| formula | system | method | remark | pair binding energy for (Ta_Sn-V_Sn)′′ from Ta_Sn^{•} + V_Sn′′′ (energy cost of separating the pair) [eV] |
|---|---|---|---|---|
| cassiterite (tin dioxide) | (Ta_Sn–V_Sn) defect complex | r2SCAN | Ta_Sn–v_Sn can rearrange into a lower defect; v_Sn can rearrange into a lower defect | 2.66 |